When Ru<sub>6</sub>Ge<sub>2</sub>Si (space group #189) is calculated with DFT (PBEsol), the formation energy is -0.12 eV atom⁻¹. We ran BLYP on Li3MgIr4Zn4 (space group Cm) (remark: doubtful: it includes the strain energy of another functional's geometry) and found that its formation energy is -0.34 eV atom⁻¹. We ran DFT-LDA on ZrTiGeSi<sub>3</sub> (space group #5) (+2.4% uniaxial strain along [001]) and found that its average volume per atom is 15.4 Å³ per atom. When Mg<sub>2</sub>B<sub>3</sub> (space group #12) is calculated with HSE06 hybrid DFT (remark: doubtful: the cell's symmetry or starting geometry may have kept it from a lower structure), the average volume per atom is 13.6 Å³ per atom. When V2W4C3N3 (space group P3m1) is calculated with MS-PBEl, the formation energy is -0.26 eV atom⁻¹. We ran HSE06 hybrid DFT on NiSnSe3 (space group C2/m) and found that its calculated direct band gap is 1.480 eV. We ran r2SCAN meta-GGA on NbHfBa2O6 (space group #225) and found that its average volume per atom is 14.1 Å³ per atom. When Zr<sub>4</sub>Ta<sub>4</sub>SiGe<sub>3</sub> (space group #6) (on the lattice of Zr4Mo4SiGe3) is calculated with r2SCAN meta-GGA, the mean density of states in a window of roughly ±0.4 eV centred on E<sub>F</sub> is 0.493 states/eV per atom, the G<sub>Hill</sub> is 109.4 GPa, the isotropic Young's modulus in the Voigt–Reuss–Hill (VRH) scheme is 279.2 GPa, the Hill-averaged Poisson ratio is 0.276, the longitudinal sound velocity v<sub>l</sub> (polycrystalline) is 5.760 km/s and the transverse elastic wave velocity in the polycrystal is 3.202 km/s. We ran DFT-LDA on CuAu-type NbIr and found that its calculated band gap is 0.00 eV. In experiments on NbIr (phase not stated), the band gap is 0 eV (a metal, no gap). We ran vdW-DF-cx on Zr<sub>6</sub>Co<sub>4</sub>AgAu (space group #139) and found that its mean density of states in a window of roughly ±0.4 eV centred on E<sub>F</sub> is 1.135 states/eV per atom. We ran MACE-MPA-0 (machine-learned potential) on SrAu2GaAl (space group I-4m2) and found that its compression modulus is 61 GPa. We ran r2SCAN+D3(BJ) on Nb2Pt3S4Se6 (space group P3m1) (remark: doubtful: it includes the strain energy of another functional's geometry) and found that its formation energy is -0.70 eV atom⁻¹. We ran HSE06+D3(BJ) on C<sub>6</sub>H<sub>6</sub>N<sub>2</sub>O<sub>2</sub>S (space group #2) and found that its average electron effective mass is 2.40 m_e. When NaRhSe<sub>2</sub> (space group #166) is calculated with PET-OMat-S (machine-learned potential), the wavenumber of the lowest-lying optical phonon at the Brillouin zone centre (negative if imaginary) is 106.3 1/cm. We ran WC on Cs<sub>2</sub>Sr<sub>2</sub>STe<sub>2</sub> (space group #12) (remark: doubtful: it includes the strain energy of another functional's geometry) and found that its formation energy is -1.55 eV atom⁻¹. When Sb (space group R-3m) is calculated with HSE06+D3(BJ), the calculated band gap is 0.00 eV. Experimentally, Sb (amorphous) has a band gap of 0.1 eV.